Computed values

When Sr$_{2}$ScVO$_{6}$ (No. 12) is calculated with DFT (PBEsol), the formation energy is -3.1 eV per atom.
We ran HSE06 hybrid DFT on KScTe$_{2}$ (No. 166) and found that its formation energy is -1.5 eV per atom.
When Mg$_{6}$GeN$_{2}$S (No. 123) is calculated with HSE06 hybrid DFT, the formation energy is -0.7 eV per atom.
We ran r²SCAN+rVV10 on Tl2TeS2 (Cmc21) and found that its formation energy is -0.3 eV per atom.
We ran r²SCAN+rVV10 on YSiCl (No. 164) and found that its formation energy is -1.6 eV per atom.
We ran r2SCAN meta-GGA on lithium pertechnetate (LiTcO$_{4}$) (No. 63) and found that its formation energy is -1.8 eV per atom.
We ran r2SCAN meta-GGA on Ho2CoGe6 (Amm2) and found that its formation energy is -0.5 eV per atom.
We ran r²SCAN+rVV10 on BaRuSb3 (I4mm) and found that its formation energy is -0.6 eV per atom.